First-principles data

DFT (PBEsol) gives Pb₃InPt₄La₂ [P4̄m2] (lattice fixed to that of La₂Pt₄InSn₃) a power reflection coefficient at 589 nm of 52.78 %, a refractive index at 589 nm of 2.396, an extinction coefficient k at 589 nm of 2.961, a refractive index at 193 nm of 1.612 and an extinction coefficient k at 193 nm of 2.018.